orthorhombic MgSiAsP [I2₁2₁2₁]
functional: DFT (r2SCAN)
κph,a (300 K, r2SCAN BTE): 17.45 W/(m·K)
BTE-calculated b-direction phonon thermal conductivity κph at 300 K in r2SCAN: 19.06 W/(m·K)
c-axis phonon thermal conductivity κph at T = 300 K (Boltzmann transport equation, r²SCAN meta-GGA): 16.44 W/(m·K)
thermal-conductivity-weighted median phonon mean free path at 300 K from r2SCAN BTE calculations: 199.8 nm
directionally averaged lattice thermal conductivity κl at 300 K for a monoisotopic composition (Peierls–Boltzmann equation, r2SCAN): 17.91 W/(m·K)
4-phonon to total scattering rate ratio τ_4ph⁻¹/τ_tot⁻¹ for heat-carrying modes at 300 K (r2SCAN): 7.1 %

monoclinic PtTh₃Te₂ [C2/m]
functional: r2SCAN+rVV10
remark: without scattering by electrons; metallic, and in good metals electrons carry most of the heat; the lattice part leaves out scattering by electrons, so may be too high
κph,a (300 K, r2SCAN BTE): 5.07 W/(m·K)
BTE-calculated b-direction phonon thermal conductivity κph at 300 K in r2SCAN: 4.07 W/(m·K)
c-axis phonon thermal conductivity κph at T = 300 K (Boltzmann transport equation, r²SCAN meta-GGA): 4.00 W/(m·K)
directionally averaged lattice thermal conductivity κl at 300 K for a monoisotopic composition (Peierls–Boltzmann equation, r2SCAN): 4.33 W/(m·K)
κL along the highest-κ direction at 300 K (r2SCAN, BTE): 5.10 W/(m·K)

orthorhombic Mg₂GeO₄ [Imma]
functional: DFT (r2SCAN)
κph,a (300 K, r2SCAN BTE): 22.98 W/(m·K)
BTE-calculated b-direction phonon thermal conductivity κph at 300 K in r2SCAN: 19.55 W/(m·K)
c-axis phonon thermal conductivity κph at T = 300 K (Boltzmann transport equation, r²SCAN meta-GGA): 19.07 W/(m·K)
thermal-conductivity-weighted median phonon mean free path at 300 K from r2SCAN BTE calculations: 132.4 nm
directionally averaged lattice thermal conductivity κl at 300 K for a monoisotopic composition (Peierls–Boltzmann equation, r2SCAN): 21.13 W/(m·K)
proportion of heat-carrying phonon scattering due to four-phonon interactions in an r2SCAN BTE calculation at 300 K: 2.7 %

monoclinic LuSe₂ [C2/m]
functional: DFT (r2SCAN)
κph,a (300 K, r2SCAN BTE): 1.71 W/(m·K)
BTE-calculated b-direction phonon thermal conductivity κph at 300 K in r2SCAN: 5.59 W/(m·K)
c-axis phonon thermal conductivity κph at T = 300 K (Boltzmann transport equation, r²SCAN meta-GGA): 5.14 W/(m·K)
thermal-conductivity-weighted median phonon mean free path at 300 K from r2SCAN BTE calculations: 26.6 nm
directionally averaged lattice thermal conductivity κl at 300 K for a monoisotopic composition (Peierls–Boltzmann equation, r2SCAN): 4.20 W/(m·K)
proportion of heat-carrying phonon scattering due to four-phonon interactions in an r2SCAN BTE calculation at 300 K: 13.0 %

tetragonal Be₂TeS [I-42d]
functional: DFT (r2SCAN)
κph,a (300 K, r2SCAN BTE): 30.81 W/(m·K)
BTE-calculated b-direction phonon thermal conductivity κph at 300 K in r2SCAN: 30.81 W/(m·K)
c-axis phonon thermal conductivity κph at T = 300 K (Boltzmann transport equation, r²SCAN meta-GGA): 34.62 W/(m·K)
thermal-conductivity-weighted median phonon mean free path at 300 K from r2SCAN BTE calculations: 360.5 nm
directionally averaged lattice thermal conductivity κl at 300 K for a monoisotopic composition (Peierls–Boltzmann equation, r2SCAN): 37.00 W/(m·K)
proportion of heat-carrying phonon scattering due to four-phonon interactions in an r2SCAN BTE calculation at 300 K: 3.4 %

orthorhombic ZrTi₂N₄ [Cmcm]
functional: DFT (r2SCAN)
remark: without scattering by electrons; metallic, and in good metals electrons carry most of the heat; the lattice part leaves out scattering by electrons, so may be too high
κph,a (300 K, r2SCAN BTE): 13.42 W/(m·K)
BTE-calculated b-direction phonon thermal conductivity κph at 300 K in r2SCAN: 5.86 W/(m·K)
c-axis phonon thermal conductivity κph at T = 300 K (Boltzmann transport equation, r²SCAN meta-GGA): 5.51 W/(m·K)
directionally averaged lattice thermal conductivity κl at 300 K for a monoisotopic composition (Peierls–Boltzmann equation, r2SCAN): 8.34 W/(m·K)
κL along the highest-κ direction at 300 K (r2SCAN, BTE): 13.42 W/(m·K)

trigonal SrCa₂O₃ [P-3m1]
functional: DFT (r2SCAN)
κph,a (300 K, r2SCAN BTE): 9.52 W/(m·K)
BTE-calculated b-direction phonon thermal conductivity κph at 300 K in r2SCAN: 9.52 W/(m·K)
c-axis phonon thermal conductivity κph at T = 300 K (Boltzmann transport equation, r²SCAN meta-GGA): 8.27 W/(m·K)
thermal-conductivity-weighted median phonon mean free path at 300 K from r2SCAN BTE calculations: 31.7 nm
directionally averaged lattice thermal conductivity κl at 300 K for a monoisotopic composition (Peierls–Boltzmann equation, r2SCAN): 9.19 W/(m·K)
proportion of heat-carrying phonon scattering due to four-phonon interactions in an r2SCAN BTE calculation at 300 K: 6.5 %

hexagonal antiperovskite Ba₃SbN [P6₃/mmc]
functional: r2SCAN+rVV10
κph,a (300 K, r2SCAN BTE): 0.87 W/(m·K)
BTE-calculated b-direction phonon thermal conductivity κph at 300 K in r2SCAN: 0.87 W/(m·K)
c-axis phonon thermal conductivity κph at T = 300 K (Boltzmann transport equation, r²SCAN meta-GGA): 2.67 W/(m·K)
thermal-conductivity-weighted median phonon mean free path at 300 K from r2SCAN BTE calculations: 6.8 nm
directionally averaged lattice thermal conductivity κl at 300 K for a monoisotopic composition (Peierls–Boltzmann equation, r2SCAN): 1.47 W/(m·K)
proportion of heat-carrying phonon scattering due to four-phonon interactions in an r2SCAN BTE calculation at 300 K: 13.1 %

tetragonal Cu₂GaBS₄ [I-4]
functional: DFT (r2SCAN)
κph,a (300 K, r2SCAN BTE): 6.73 W/(m·K)
BTE-calculated b-direction phonon thermal conductivity κph at 300 K in r2SCAN: 6.73 W/(m·K)
c-axis phonon thermal conductivity κph at T = 300 K (Boltzmann transport equation, r²SCAN meta-GGA): 7.14 W/(m·K)
thermal-conductivity-weighted median phonon mean free path at 300 K from r2SCAN BTE calculations: 122.4 nm
directionally averaged lattice thermal conductivity κl at 300 K for a monoisotopic composition (Peierls–Boltzmann equation, r2SCAN): 6.95 W/(m·K)
proportion of heat-carrying phonon scattering due to four-phonon interactions in an r2SCAN BTE calculation at 300 K: 9.0 %

monoclinic Ba₂Cu₂ThS₅ [C2/m]
functional: r2SCAN+rVV10
κph,a (300 K, r2SCAN BTE): 1.89 W/(m·K)
BTE-calculated b-direction phonon thermal conductivity κph at 300 K in r2SCAN: 3.00 W/(m·K)
c-axis phonon thermal conductivity κph at T = 300 K (Boltzmann transport equation, r²SCAN meta-GGA): 2.13 W/(m·K)
thermal-conductivity-weighted median phonon mean free path at 300 K from r2SCAN BTE calculations: 29.2 nm
directionally averaged lattice thermal conductivity κl at 300 K for a monoisotopic composition (Peierls–Boltzmann equation, r2SCAN): 2.33 W/(m·K)
proportion of heat-carrying phonon scattering due to four-phonon interactions in an r2SCAN BTE calculation at 300 K: 11.0 %

rhombohedral BiInSe₃ [R3m]
functional: r2SCAN+rVV10
κph,a (300 K, r2SCAN BTE): 1.22 W/(m·K)
BTE-calculated b-direction phonon thermal conductivity κph at 300 K in r2SCAN: 1.22 W/(m·K)
c-axis phonon thermal conductivity κph at T = 300 K (Boltzmann transport equation, r²SCAN meta-GGA): 0.47 W/(m·K)
thermal-conductivity-weighted median phonon mean free path at 300 K from r2SCAN BTE calculations: 12.6 nm
directionally averaged lattice thermal conductivity κl at 300 K for a monoisotopic composition (Peierls–Boltzmann equation, r2SCAN): 0.97 W/(m·K)
proportion of heat-carrying phonon scattering due to four-phonon interactions in an r2SCAN BTE calculation at 300 K: 11.2 %

zircon-type ZrSiO₄
functional: DFT (r2SCAN)
κph,a (300 K, r2SCAN BTE): 20.19 W/(m·K)
BTE-calculated b-direction phonon thermal conductivity κph at 300 K in r2SCAN: 20.19 W/(m·K)
c-axis phonon thermal conductivity κph at T = 300 K (Boltzmann transport equation, r²SCAN meta-GGA): 24.08 W/(m·K)
thermal-conductivity-weighted median phonon mean free path at 300 K from r2SCAN BTE calculations: 54.2 nm
directionally averaged lattice thermal conductivity κl at 300 K for a monoisotopic composition (Peierls–Boltzmann equation, r2SCAN): 21.90 W/(m·K)
proportion of heat-carrying phonon scattering due to four-phonon interactions in an r2SCAN BTE calculation at 300 K: 3.8 %
observed: thermal conductivity 0.0401 W/(cm K), or 4.01 W/(m K) (zircon, single crystal, in the basal plane, 318.7 K, natural crystal with some impurity), thermal conductivity 4.05 W/(m K) (zircon, single crystal, along c, 311 K, natural mineral, high vacuum apparatus)

monoclinic Cu₂ZrSe₂S [C2/m]
functional: DFT (r2SCAN)
κph,a (300 K, r2SCAN BTE): 1.58 W/(m·K)
BTE-calculated b-direction phonon thermal conductivity κph at 300 K in r2SCAN: 2.12 W/(m·K)
c-axis phonon thermal conductivity κph at T = 300 K (Boltzmann transport equation, r²SCAN meta-GGA): 1.15 W/(m·K)
thermal-conductivity-weighted median phonon mean free path at 300 K from r2SCAN BTE calculations: 35.3 nm
directionally averaged lattice thermal conductivity κl at 300 K for a monoisotopic composition (Peierls–Boltzmann equation, r2SCAN): 1.65 W/(m·K)
proportion of heat-carrying phonon scattering due to four-phonon interactions in an r2SCAN BTE calculation at 300 K: 13.7 %

tetragonal Sc₄Ga₂O [I4/mmm]
functional: DFT (r2SCAN)
remark: without scattering by electrons; metallic, and in good metals electrons carry most of the heat; the lattice part leaves out scattering by electrons, so may be too high
κph,a (300 K, r2SCAN BTE): 8.39 W/(m·K)
BTE-calculated b-direction phonon thermal conductivity κph at 300 K in r2SCAN: 8.39 W/(m·K)
c-axis phonon thermal conductivity κph at T = 300 K (Boltzmann transport equation, r²SCAN meta-GGA): 2.87 W/(m·K)
directionally averaged lattice thermal conductivity κl at 300 K for a monoisotopic composition (Peierls–Boltzmann equation, r2SCAN): 6.60 W/(m·K)
κ_lat along the highest-conductivity axis (T = 300 K, r²SCAN): 8.39 W/(m·K)

Hg2SnSe4 [I-4]
functional: r2SCAN+rVV10
κph,a (300 K, r2SCAN BTE): 1.07 W/(m·K)
BTE-calculated b-direction phonon thermal conductivity κph at 300 K in r2SCAN: 1.07 W/(m·K)
c-axis phonon thermal conductivity κph at T = 300 K (Boltzmann transport equation, r²SCAN meta-GGA): 0.77 W/(m·K)
thermal-conductivity-weighted median phonon mean free path at 300 K from r2SCAN BTE calculations: 41.5 nm
directionally averaged lattice thermal conductivity κl at 300 K for a monoisotopic composition (Peierls–Boltzmann equation, r2SCAN): 0.99 W/(m·K)
proportion of heat-carrying phonon scattering due to four-phonon interactions in an r2SCAN BTE calculation at 300 K: 22.0 %

rhombohedral Gd₆WO₁₂ [R-3]
functional: DFT (r2SCAN)
remark: without scattering by spins
κph,a (300 K, r2SCAN BTE): 3.65 W/(m·K)
BTE-calculated b-direction phonon thermal conductivity κph at 300 K in r2SCAN: 3.65 W/(m·K)
c-axis phonon thermal conductivity κph at T = 300 K (Boltzmann transport equation, r²SCAN meta-GGA): 4.69 W/(m·K)
directionally averaged lattice thermal conductivity κl at 300 K for a monoisotopic composition (Peierls–Boltzmann equation, r2SCAN): 4.01 W/(m·K)
κL along the highest-κ direction at 300 K (r2SCAN, BTE): 4.69 W/(m·K)